Zr substituting for Al at the Σ5 (210)[001] symmetric tilt grain boundary in CsCl-type NiAl (0 K tensile test normal to the GB at fixed cross section, one Zr solute per 0.37 nm² of GB, bicrystal model with 88 sites, 5.7 Å smallest width and 14 Å GB spacing, elongation relative to the clean bicrystal, tension positive) was studied in r2SCAN (remark: not fully relaxed), where its σ<sub>n</sub> at ε = 15% equals 12.3 GPa and its σ<sub>n</sub> at ε = 21% equals 12.0 GPa. Within HSE06 + a hydrogenic model with r2SCAN's band mass, the lithium interstitial (Li<sub>i</sub>) in MgAl<sub>2</sub>O<sub>4</sub> spinel (remark: a lower state may be missing; the host's gap may be too narrow; this method missed its lab check) is found to have a (0/+) donor level above the valence band of 7.10 eV and a (0/+) donor level below the conduction band of 0.08 eV. Ga on Zr's site next to Ta on Zr's site in monoclinic ZrO2 (P21/c) (charge -1, spin 1/2, about C1 symmetry, nucleus: Zr with 7 O at 2.06 to 2.33 Å, 3.27 Å from the atom with the most spin) was studied in DD-PBE0 on HSE06 geometries (remark: hardly checked against measurements for such a metal; the isotropic part is numerically unsure by about 3 MHz; the isotropic part lacks core polarization), where its isotropic ⁹¹Zr HFCC equals 14.5 MHz. the surface reaction SiH<sub>2</sub>I<sub>2</sub>* → SiH<sub>2</sub>I* + I* on silicon-terminated NbSi<sub>2</sub>(10-12) precovered with 7.8 CH<sub>3</sub>/nm² (lateral cell area: 1.53 nm²) was studied in harmonic transition-state theory on r2SCAN+rVV10//rev-vdW-DF2 (remark: the same calculation in rev-vdW-DF2 missed its lab check on clean surfaces' barriers; the saddle has no imaginary mode on a rigid slab; the surface itself rearranges; the layer rearranges into a higher form than its reference, and a lower one may exist; may include a further rebuilding of the surface; any barrier to entering the layer is left out; an earlier saddle may be higher), where its log10 of the reactive sticking probability at 300 °C, assuming no blocking by the layer equals -10.2.